First-principles data

formula  symmetry  system  method  remark  energy of formation [eV]
NbWIr2  Pmmm  neutral Nb vacancy, 32-atom cell, from the pure elements  PBEsol  -  3.7
Hf5TiC6  P-3m1  neutral C vacancy (site 2 of 3), 36-atom cell, from the pure elements  r²SCAN+SOC  doubtful: it includes the strain energy of another functional's geometry  0.9
NaSr3Be3B3O9F4  R3m  neutral fluorine self-interstitial (F_i), 46-atom cell, from the pure elements  r²SCAN+D4  doubtful: it includes the strain energy of another functional's geometry  -0.6
CsKIn2I4  P2/m  neutral iodine vacancy (V_I) (next to 1 Cs, 3 In and 2 K), 32-atom cell, from the pure elements  r²SCAN+rVV10  doubtful: it includes the strain energy of another functional's geometry  3.2
MoPd5  Cmmm  neutral palladium vacancy (V_Pd) (site 2 of 3), 36-atom cell, Mo-rich  r2SCAN  -  1.5
Na10SrSn12  I-43m  neutral H interstitial, 46-atom cell, from the pure elements  r2SCAN  doubtful  0.9
Au7CuAl2  I4/mmm  neutral antisite copper on the gold sublattice (Cu_Au) (11-fold site), 30-atom cell, from the pure elements  BEEF-vdW  doubtful: it includes the strain energy of another functional's geometry  0.1
Sr2AuIn7  P4mm  neutral interstitial nitrogen atom (N_i), 30-atom cell, from the pure elements  r²SCAN+rVV10  doubtful: it includes the strain energy of another functional's geometry  0.5